Crystal & Space group & Method & Result \\
\hline
O6RhSr3Y & #167 & DFT-HSE06 & calculated maximum gap around the Fermi energy 4.123 eV; calculated energy gap between occupied and unoccupied states 4.123 eV \\
Ag2CdGeSe3Te & Amm2 & DFT-r2SCAN & calculated Eg 0.00 eV \\